Simulation summary

1. Hf2TiCrC4 (C2/m): r2SCAN meta-GGA calculated band gap 0.00 eV
2. MnGa (R-3m), point defect Pb_Ga (site 2 of 3), 1 in 13: r2SCAN meta-GGA density of states within about 0.4 eV of the Fermi level 0.582 states/eV per atom, spin polarisation near the Fermi level -34.39 %, largest spin moment on one atom 3.484 μB
3. InRhO3 perovskite (100), 5.4 Å film: r2SCAN meta-GGA surface energy 1.73 J/m²
4. Y5Ir2Pb (Fmmm), neutral point defect Vac_Y (site 2 of 3), 32-atom cell: HSE06 hybrid DFT density of states within about 0.4 eV of the Fermi level 0.699 states/eV per atom